Simulation summary

crystal & system & method & remark & reaction energy [eV] \\
\hline
C dangling bond back-bonded to three Si atoms near the interface of SiO₂ on the polar (0001) and (000-1) faces of 4H-SiC & 0.8 Å into the 4H-SiC from interface 2, the C face, (000-1), of 4H-SiC against SiO2, total charge +1, reaction: among the atoms of C-H + H in a bond of the channel, a step that breaks C-H and Si-H and forms C-H and C-Si & HISS & one path at one site in one model; the reactants have a lower arrangement; the products have a lower arrangement; the same calculation in HSE06 missed its lab check & -0.11 \\